Calculated properties

PBEsol predicts that lithium lead fluoride (Li2PbF6) in No. 162 has a cell length a of 5.031 Å, a lattice constant c of 4.671 Å, a density of 5.435 g/cc and a nearest-neighbor distance averaged over all atoms of 2.014 Å. Measurements on it find a = 5.01, c = 4.66 Å (Li2ZrF6 type).
r2SCAN predicts that intermetallic Zr2Co2Cu in No. 71 has a cell length a of 3.988 Å, a unit-cell edge length b of 5.153 Å, a lattice constant c of 7.416 Å, a density of 7.931 g/cc and a nearest-neighbor distance averaged over all atoms of 2.430 Å.
PBEsol gives intermetallic Cr3Ni in No. 223 a cell length a of 4.442 Å, a density of 8.134 g/cc and a nearest-neighbor distance averaged over all atoms of 2.287 Å.
PBEsol predicts that indium gold antimonide (In2AuSb) in No. 38 has a cell length a of 4.356 Å, a unit-cell edge length b of 5.677 Å, a lattice constant c of 8.289 Å, a density of 8.884 g/cc and a nearest-neighbor distance averaged over all atoms of 2.768 Å.
PBEsol predicts that intermetallic Fe3CoPt2Ni2 in No. 47 (+0.75% uniaxial strain along [100]) has a cell length a of 3.681 Å, a unit-cell edge length b of 3.662 Å, a lattice constant c of 7.147 Å, a density of 12.65 g/cc, a nearest-neighbor distance averaged over all atoms of 2.550 Å and a shortest Fe–neighbor distance in the first coordination shell of 2.539 Å.
r2SCAN gives Zr3Ir2Cu in Cmmm a cell length a of 4.575 Å, a unit-cell edge length b of 13.80 Å, a lattice constant c of 3.351 Å, a density of 11.32 g/cc, a nearest-neighbor distance averaged over all atoms of 2.831 Å and a shortest Cu–neighbor distance in the first coordination shell of 2.826 Å.
r2SCAN gives intermetallic V9MoW in No. 8 (at 3 GPa) a cell length a of 12.43 Å, a unit-cell edge length b of 4.270 Å, a lattice constant c of 6.494 Å, a density of 8.227 g/cc, a nearest-neighbor distance averaged over all atoms of 2.543 Å and a shortest W–neighbor distance in the first coordination shell of 2.534 Å.
PBEsol predicts that NaGaGeO4 in I-4 has a cell length a of 5.122 Å, a lattice constant c of 7.636 Å, a density of 3.802 g/cc and a nearest-neighbor distance averaged over all atoms of 1.862 Å.